When thermal ALD of MoSi2 films on a (10-11)-oriented, Si-terminated hexagonal MoSi2 substrate by successive exposures to MoF5 and SiH2I2 (doses: 10 Pa for 2 s then 100 Pa for 10 s, with 5 s purges) is calculated with a mean-field microkinetic model on r²SCAN+rVV10//rev-vdW-DF2 (worse than guessing on published processes) (remark: this model missed its lab check; some by-products' volatility is assumed; saturation is unsure, as dense layers rebuild the surface; self-limited growth, off the film's composition; the amount may depend on the film's assumed reach), the net Mo deposition per ALD cycle at 400 °C is 2.6 atoms/nm² and the net Si deposition per ALD cycle at 400 °C is 1.7 atoms/nm².